DFT results

r2SCAN gives orthorhombic Fe4Co2Al3Si3 (Imm2) an energy of formation of -0.38 eV per atom.